Calculated properties

unsupported (110) nanosheet comprising 6 cationic layers of t-ZrO2 (P42/nmc), indexed with a = 3.6 Å, b = 3.6 Å, c = 5.2 Å, 1 × (3 O → 2 N) per face per 26 Å² cell / r2SCAN+rVV10 (remark: not checked against measurements; it may have no barrier to the lower form; only metastable) / effective coordination number in cation layer 1 (counted from the face with the higher vacuum level) 4.9 / effective coordination number in cation layer 2 (counted from the face with the higher vacuum level) 6.3 / effective coordination number in cation layer 3 (counted from the face with the higher vacuum level) 6.9 / effective coordination number in cation layer 4 (counted from the face with the higher vacuum level) 6.7 / effective coordination number in cation layer 5 (counted from the face with the higher vacuum level) 6.2 / effective coordination number in cation layer 6 (counted from the face with the higher vacuum level) 4.8
C on Si's site near the interface of SiO2 on the polar faces of 4H-SiC, 3.2 Å into the 4H-SiC from interface 1, the Si face, (0001), of 4H-SiC against SiO2, at a site bonded to 4 C / DFT-HSE06 (remark: one site in one model; this method missed its lab check) / isotropic C-13 hyperfine coupling of the atom with the most spin (charge state -1) 209.3 MHz
F in place of O at the 180° domain wall on (11-20) in R3c LiNbO3, the Y wall, charge +1, defect at (0.625, 0.875, 0.25) of the non-polar parent's rhombohedral cell, one defect per 82 Å² of wall / r2SCAN+rVV10 (remark: not checked against measurements; uncorrected for its images' field, which can attract the wall) / barrier for the wall to step through the defect (easier direction) 0.115 eV / barrier for the wall to step through the defect (harder direction) 0.262 eV / highest overall climb for the wall to pass the defect (easier direction) 0.430 eV / highest overall climb for the wall to pass the defect (harder direction) 0.449 eV
non-crystalline HfO2 with 6.7 surface OH groups per square nanometer, reaction Ru(tmm)(CO)3 → Ru(tmm)(CO)2* + CO (Ru(tmm)(CO)3 = tricarbonyl(trimethylenemethane)ruthenium) at a full inhibitor layer of 3-hexyne (bound by hexyne + H* → C6H11*; 2.5 per nm²), less one molecule per cell,, surface cell area 1.19 nm², p = 10 Pa / transition-state theory on r2SCAN+rVV10 (remark: not checked against measurements; one patch of a glass that a learned potential made; with estimated vibrations) / log10 of the net rate per site in s⁻¹, ignoring competing reactions (150 °C) -16.1 / log10 of the net rate per site in s⁻¹, ignoring competing reactions (250 °C) -13.1 / log10 of the net rate per site in s⁻¹, ignoring competing reactions (350 °C) -11.1
amorphous InGaZnO_x (In/Ga/Zn molar ratio 3/1/2), O atom (bonded to 3 In and 1 Ga; 2.99 Å from the defect) at an O vacancy (charge 0; the missing O was bonded to 3 In; nearest metals In at 1.8 Å, In at 1.8 Å, In at 2.1 Å, Ga at 3.6 Å and Zn at 3.7 Å) / DFT-r2SCAN (remark: not checked against measurements; a learned potential made the glass; with the core hole its sign may differ) / initial-state O 1s binding-energy shift (relative to its element's mean in the defect-free film) 0.59 eV / initial-state O 1s binding-energy shift (relative to the same atom without the defect) 0.02 eV
the transition state for diffusion of H into the Ru(0001) surface, 1.7 H atoms/nm², between its most stable site up to 2.15 Å deep and that 2.15 to 4.3 Å deep / rev-vdW-DF2 / height of H above the clean surface's top atoms -1.99 Å / distance from H to the nearest Ru 1.67 Å / Bader charge of H -0.17 e
Ir (space group Fm-3m), W on Ir's site at the 1/2⟨110⟩ edge dislocation, Burgers vector 1/2⟨110⟩, line along ⟨112⟩, glide plane (111), one defect per 9.4 Å of line / r2SCAN on PBEsol geometries (remark: this method missed its lab check in other metals) / binding energy to the dislocation (positive if they attract) 0.46 eV
4H-carborundum, antisite Si on the C sublattice (Si_C), at a cubic (k) C lattice site, total spin moment 1 μB in the +1 charge state and 0 μB in the 0 charge state / DFT-r2SCAN (remark: such energies were too low in their lab check) / vertical emission energy if radiative (electron capture at charge +1) 2.28 eV / vertical photoionization energy (hole release from charge +1) 0.33 eV
α-cristobalite SiO2(101) with 4.9 Q3 silanols (single Si-OH) per nm², reaction O-SiMe3* + Sn(NMe2)4 → O-Sn(NMe2)3* + SiMe3(NMe2) (inhibitor's displacement; following O-H* + SiMe3(NMe2) → O-SiMe3* + HNMe2; the grafted Si is bonded to one O of the surface), cell cross-section 1.63 nm² parallel to the surface / RPBE//r2SCAN+rVV10 (remark: not checked against measurements) / adsorption energy before reaction (negative if bound) 0.15 eV / reaction energy (from the separated reactants to the separated products) 0.16 eV / reaction energy (from the separated reactants to the separated products, at the best site found) 0.09 eV / reaction energy (from the separated reactants to the adsorbed products, before desorption) 2.30 eV
substitutional nitrogen impurity (N_O) in amorphous Ga2O3, at an O site with original Ga–O bond lengths of 1.83, 1.93 and 1.95 Å / HSE06 (relaxed in HSE06) (remark: a learned potential made the glass; not checked against measurements, and a related check on crystals missed; one site in one model) / reaction energy of filling the O vacancy (negative if favourable) (from ½N2, charge 0 when empty and -1 when filled, Fermi level at the conduction band minimum) -1.43 eV / reaction energy of filling the O vacancy (negative if favourable) (from ½N2, charge +2 when empty and -1 when filled, Fermi level at the conduction band minimum) -2.60 eV
gas-phase reaction GaH2(nPr) → GaH3 + propene / ωB97M(2)//PBE0-D3(BJ) (remark: not checked against measurements) / reaction enthalpy at 298 K 103.6 kJ/mol
ZnInGaO4 (space group R3m), As on Ga's site, ordered model, neutral, 1e20 defects/cm³ / HSE06 (partly with r2SCAN force constants) + T-matrix and Boltzmann transport (remark: the same calculation in r2SCAN missed its lab check; the real, disordered material conducts heat much less well) / mean phonon-defect scattering rate from the mass change alone (0.5 THz) 3e-05 ns⁻¹ / mean phonon-defect scattering rate from the mass change alone (1 THz) 0.00047 ns⁻¹ / mean phonon-defect scattering rate from the mass change alone (1.5 THz) 0.0025 ns⁻¹ / mean phonon-defect scattering rate from the mass change alone (2 THz) 0.0077 ns⁻¹ / mean phonon-defect scattering rate from the mass change alone (3 THz) 0.013 ns⁻¹ / mean phonon-defect scattering rate from the mass change alone (4 THz) 0.13 ns⁻¹
(0001) slab in vacuum with 6 cation layers cleaved from bulk wurtzite GaN (space group P6_3mc), zero adsorbate coverage / r2SCAN+rVV10 (remark: this method missed its lab check) / change from the bulk in the spacing between cation layers 1 and 2 (counted from the polarization's positive face) 1.3 % / change from the bulk in the spacing between cation layers 2 and 3 (counted from the polarization's positive face) -0.5 % / change from the bulk in the spacing between cation layers 3 and 4 (counted from the polarization's positive face) -0.5 % / change from the bulk in the spacing between cation layers 4 and 5 (counted from the polarization's positive face) -0.3 % / change from the bulk in the spacing between cation layers 5 and 6 (counted from the polarization's positive face) 0.5 %
a parallel bilayer of MoSe2 sliding from AbA BcB to AbA CaC stacking, at -2% biaxial strain, sites lettered from the bottom, anions in capitals / rev-vdW-DF2 (remark: the same calculation in r2SCAN+rVV10 missed its lab check; sensitive to the choice of valence shells) / width of a shear domain wall (Frenkel-Kontorova model) 4.07 nm
substitutional Al at a site 2.1 Å below the Mo(110) surface / rev-vdW-DF2 (remark: this method missed its lab check on pure metals) / substitution energy (Al taken from solid Al, Mo returned to solid Mo) -0.41 eV / segregation energy (from the like site 4.4 Å deep, negative if this site is favored) 0.14 eV
amorphous In-Ga-Zn oxide (In:Ga:Zn = 1:1:2), O atom (bonded to 1 Ga and 2 Zn at 1.81 to 1.93 Å), defect-free, quenched sample 6 / DFT-r2SCAN (remark: such values missed their lab check; a learned potential made the glass) / quadrupole coupling C_Q of ¹⁷O 4.36 MHz / field-gradient asymmetry η 0.68